First-principles data

Task: estimate the DFT (r2SCAN) result for Sr2CeHfO6 in P21/c (temperature: 300).
Answer: c-axis phonon thermal conductivity κ_ph at T = 300 K (Boltzmann transport equation, r²SCAN meta-GGA) 3.38 W/m·K

Task: estimate the DFT (r2SCAN) result for cubic PmPd7H2 in Fm-3m (remark: 4f levels left out).
Answer: calculated VBM–CBM gap 0.00 eV